First-principles data

Mn2Pd4SiGe (Amm2), 1 + 1 superlattice
functional: r²SCAN
remark: doubtful: it includes the strain energy of another functional's geometry
E_f: -0.52 eV/atom

PtCoRuV (Pmmm, orthorhombic)
functional: rSCAN
remark: doubtful: it includes the strain energy of another functional's geometry
E_f: -0.26 eV/atom

Cu₅Ti (Cmmm, orthorhombic)
functional: MACE-MPA-0 (machine-learned potential)
E_f: 0.00 eV/atom

Sc₃PS₂ (Immm, orthorhombic)
functional: PBEsol
E_f: -1.89 eV/atom

AgGaSe2 (P-4m2)
functional: RPA@r2SCAN
E_f: -0.51 eV/atom
experiment: AgGaSe2 (I-42d): formation enthalpy -239.4 kJ/mol (298 K, EMF)

Nb₄ZrHfN₂ (P4mm, tetragonal), 1/1 SL
functional: HSE06
E_f: -0.87 eV/atom

Sc₃LaAs₂P₂ (Cmmm, orthorhombic), 1/1 SL
functional: PBEsol
E_f: -1.42 eV/atom

ordered RuSi₀.₅Ge₀.₅ (Fm3̄m, cubic), 1/1 SL
functional: HSE06
E_f: -0.61 eV/atom

β-CuCNS (R3m)
functional: PET-OMAD-S (machine-learned potential)
E_f: 0.15 eV/atom

Al₄CuNiCo₂ (Pmm2, orthorhombic)
functional: r²SCAN
remark: doubtful: it includes the strain energy of another functional's geometry
E_f: -0.51 eV/atom

Y2InGaC2O2 (P3m1), 1 + 1 superlattice
functional: WC
remark: doubtful: it includes the strain energy of another functional's geometry
E_f: -1.34 eV/atom

Pt₂NbTiSi₂ (Pmc2₁, orthorhombic), 1/1 SL
functional: WC
remark: doubtful: it includes the strain energy of another functional's geometry
E_f: -0.97 eV/atom

InCuAuNi (P4₂/mmc, tetragonal)
functional: HSE06
remark: doubtful: it includes the strain energy of another functional's geometry
E_f: -0.13 eV/atom

AgAuC2O6 (R-3), 1 + 1 superlattice
functional: PBEsol
E_f: -0.78 eV/atom

CoIrNiPtCu6 (P1), 2 + 2 superlattice
functional: HSE06
remark: doubtful: it includes the strain energy of another functional's geometry
E_f: -0.05 eV/atom

IrRuLaAsSi (P4mm, tetragonal), 2/2 SL
functional: optB88-vdW
remark: doubtful: it includes the strain energy of another functional's geometry
E_f: -0.75 eV/atom